First-principles data

3C-SiC, Cu in an interstitial position (Cu_i), charge state +1 by HSE06 (partly with r2SCAN force constants) + T-matrix (remark: not checked against measurements; the defect's scattering is probably a little low; a weak resonance can come from the cell's size) -> resonant phonon-scattering frequency 4.9 THz